Simulation summary

Task: estimate the r2SCAN result for (Mg, Ta) co-doped monoclinic HfO2 (P21/c) with 6.25% Mg and 12.5% Ta on the cation sites (stress-free, one quasi-random Hf26Ta4Mg2O64 cell) (remark: not checked against measurements).
Answer: pseudocubic short-axis length 5.088 Å, pseudocubic lattice parameter b_pc, with a_pc ≤ b_pc ≤ c_pc 5.156 Å and longest pseudocubic axis 5.276 Å

Task: estimate the r2SCAN+rVV10//rev-vdW-DF2 result for the reaction Al(N(CH3)2)* + H* → Al* + HN(CH3)2* on Al/Ir-terminated IrAl(110) (remark: the same calculation in rev-vdW-DF2 missed its lab check; the saddle has no imaginary mode on a rigid slab; the saddle is only one stage's, and another may be higher; DFT didn't follow the whole path).
Answer: E_a relative to separately adsorbed reactants 1.45 eV

Task: estimate the r2SCAN result for an O atom (neighbours Zn at 1.92 Å (which has 4 O), Zn at 1.92 Å (4 O), In at 2.13 Å (6 O); 2.59 Å from the defect) with the most spin in its sphere at interstitial H (charge 0; as H on metal; nearest metals Zn at 1.7 Å, Zn at 1.8 Å, Zn at 3.0 Å, In at 3.6 Å and In at 3.7 Å) in amorphous In-Ga-Zn oxide (In:Ga:Zn = 3:1:2) (remark: a learned potential made the glass; the structure isn't a minimum in HSE06; this form is never the stable one in HSE06).
Answer: local s spin magnetization inside the PAW sphere 0.004 electrons and p component of the local spin magnetization in the PAW sphere 0.171 electrons

Q: What does r2SCAN with HSE06 band edges give for a sulfur atom occupying an oxygen lattice site in LiNbO3-type TaLiO3 (remark: a further charge may be stable)?
A: The highest stable charge state is 4 e and the lowest charge state that is stable is 0.00 e.

Q: What does harmonic transition-state theory on rev-vdW-DF2 give for the transfer of one H atom from adsorbed cyclo[CH2CHCHCHCHCH] to the Ru(0001) surface to leave adsorbed C6H6 (remark: this method missed its lab check on barriers)?
A: The log₁₀ of the forward rate constant k_f (s⁻¹) at 200 °C is 9.4, the log₁₀ of the forward rate constant k_f (s⁻¹) at 300 °C is 10.1, the log₁₀ of the forward rate constant k_f (s⁻¹) at 400 °C is 10.6 and the 300 °C reverse rate constant per site at unit coverages, log10(k/s⁻¹) is 3.1.

Q: What does r2SCAN + T-matrix and Boltzmann transport give for C on In's site in zinc-blende InP [F-43m] (neutral, 1 unpaired electron, C relaxed off the site, 1e20 defects/cm³, 300 K, relaxation-time approximation) (remark: this method missed its lab check; leaves out scattering by the defect's spin or reorientation)?
A: The frequency below which phonons carry 50% of the heat is 0.96 THz and the phonon mean free path Λ corresponding to a normalized cumulative thermal conductivity of 50% is 510 nm.

Task: estimate the r2SCAN+rVV10 result for the reaction Si-H* + AlMe3 → Si-AlMe2* + CH4 (ligand exchange on a hydrogen-ended surface) on H/Si(111) at a coverage of one H on each first-layer Si (1.15 nm² cell) (remark: its k-points omit Γ, so the gap may be too wide).
Answer: slab HOMO energy vs. vacuum before reaction -5.05 eV, slab LUMO energy relative to vacuum before the reaction step -3.62 eV and highest occupied orbital energy E_HOMO of the reacted slab (vacuum level at zero, any gaseous product desorbed) -4.80 eV

Q: What does r2SCAN+rVV10 give for a C atom (in C2H4O2; bonded to 2 O and C, and to C of the surface) of reacted acetic acid (turned into C3H7O2 (with CH3 from the slab, on Si)) on amorphous SiO2 bearing 4.1 silicon-bound CH3 groups per square nanometer (coverage 0.69 per nm²) (remark: one small patch, and a learned potential made the glass; other products may be lower)?
A: The shortest C-O bond distance is 1.40 Å, the longest C-O bond distance is 1.45 Å, the C-C bond distance is 1.51 Å, the distance from C to the surface C atom it is bonded to is 1.52 Å and the z − z(top heavy atom of the adsorbate-free surface) is -0.8 Å.